Simulation summary

4H-silicon carbide, Ir_i center, in its lowest form at each charge by DFT-r2SCAN (remark: not checked against measurements) -> min eig(P_ij), elastic dipole tensor, q = -1, E_F − E_VBM = 0 (positive for expansion) 20.4 eV, second-largest principal value of the elastic dipole tensor P_ij at q = -1 with the Fermi level at the valence band edge (positive sign for expansion) 26.4 eV, largest elastic dipole eigenvalue at charge -1, Fermi energy at the valence-band maximum (positive if the lattice expands) 40.3 eV